Computed values

Crystal	Symmetry	Method	Remark	Calculated band gap Eg [eV]	measured
C8H16N2O3	P-1	hybrid DFT (HSE06)	-	6.15	-
Li₂CeYTe₄	P2/m, no. 10	hybrid DFT (HSE06)	-	1.60	-
TlUSbO₆	Imma, no. 74	hybrid DFT (HSE06)	-	3.34	-
CsPu₂Cl₅	Immm, no. 71	hybrid DFT (HSE06)	-	1.07	-
C₁₂H₇LaN₂O₇	Cc, no. 9	hybrid DFT (HSE06)	-	3.07	-
Cu₂MnGeS₄	I4̄2m, no. 121	hybrid DFT (HSE06)	-	1.92	Cu2MnGeS4 (Pmn21): band gap = 1.9 eV
C₁₂H₂₁NO₄	P1, no. 1	hybrid DFT (HSE06)	-	6.41	-
La₂PdSn	Amm2, no. 38	DFT (r2SCAN)	-	0.00	-
La₄SiAs₂S	P2/m, no. 10	hybrid DFT (HSE06)	-	0.00	-
Pd3BiSb2	Cmcm	DFT (r2SCAN)	-	0.00	-
AgCr₄SnSe₈	F4̄3m, no. 216	hybrid DFT (HSE06)	-	0.00	-
magnesium sesquicarbide	Pnnm, no. 58	GW (G0W0@r2SCAN)	-	3.12	-
Fe2Se3	C2/m	DFT (r2SCAN)	-	0.00	-
Cs₂WI₆	Fm3̄m, no. 225	hybrid DFT (HSE06)	-	0.99	-
PdCuAs₆	C2/m, no. 12	hybrid DFT (HSE06)	-	0.00	-
Sb₄Se₃	R3̄m, no. 166	hybrid DFT (HSE06)	-	0.00	-
AuSH	Aem2, no. 39	hybrid DFT (HSE06)	-	2.44	-
Sc₄SnGe₂	I4̄2d, no. 122	hybrid DFT (HSE06)	-	0.00	-
Ba₂Pd₂Ag	C2/c, no. 15	DFT (r2SCAN)	-	0.00	-
AgAl3(BO3)4	R32	hybrid DFT (HSE06)	-	0.26	-
Rb₂InBr₅	I4mm, no. 107	hybrid DFT (HSE06)	-	3.50	-
TlCd2InF8	P2/m	hybrid DFT (HSE06)	-	3.30	-
yttrium selenate	R3̄c, no. 167	DFT (r2SCAN)	-	5.12	-
SbTeSe	C2/m	GW (G0W0@HSE06)	-	0.38	-
Rb2KF3	Immm	hybrid DFT (HSE06)	-	7.78	-
Na₂PrErTe₄	P2/m, no. 10	r2SCAN+rVV10	4f levels left out	1.38	-
BaZnBiSb	I4/mmm, no. 139	r2SCAN+rVV10	-	0.00	-
LiAg₄Cl₇	Cm, no. 8	hybrid DFT (HSE06)	-	0.00	-
C9H18N4O6	P1	hybrid DFT (HSE06)	-	6.26	-
Bi₄MgO₉	P2/c, no. 13	hybrid DFT (HSE06)	-	2.38	-
La₂MgGaN	P4/mmm, no. 123	DFT (r2SCAN)	-	0.00	-
ordered Rb₀.₂₅K₀.₂₅Na₀.₅Br	P2/m, no. 10	hybrid DFT (HSE06)	-	5.43	-